First-principles data

Task: estimate the r²SCAN result for U₄Ir₄GaSn (#83).
Answer: total magnetic moment per atom 0.67 μB/atom

Task: estimate the HSE06 result for RbInP(010) surface (#12) (6.2 Å slab).
Answer: conduction band minimum below the vacuum level 2.31 eV

Task: estimate the HSE06+D3(BJ) result for an atomically thin sheet of InSbO₃ (#148) (2L).
Answer: calculated band gap E_g 4.33 eV

Task: estimate the HSE06 result for MnGa₁₂(001) surface (#204) (3.7 Å slab) (remark: doubtful: it includes the strain energy of another functional's geometry).
Answer: surface energy γ 0.51 J/m²

Task: estimate the optB88-vdW result for the (110) surface of Ta5W3 (P4/mmm) (4.6 Å film).
Answer: workfunction 4.30 eV

Task: estimate the HSE06 result for Cu₂CdGeSTe₃(010) surface (#8) (8.4 Å slab).
Answer: surface energy γ 0.38 J/m²

Task: estimate the r2SCAN+D3(BJ) result for P incorporated on the S sublattice in MoSTe (#186) (site fraction 1/8).
Answer: calculated HOMO-LUMO energy gap ΔE_HL 0.000 eV

Task: estimate the r²SCAN result for Nb₃Rh(110) surface (#225) (4.5 Å slab).
Answer: surface energy γ 2.24 J/m²